{"compound": "isolated Ir adatom on Re(0001)", "method": "r2SCAN+rVV10", "distance to the nearest Re atom (at its lowest site) [Å]": 2.44, "height above the clean surface's outermost atom (at its lowest site) [Å]": 1.87, "Bader charge (at its lowest site) [e]": -0.59, "magnitude of its Hirshfeld spin moment (at its lowest site) [μB]": 0.00, "energy in the hcp hollow less that in the fcc hollow [eV]": -0.590}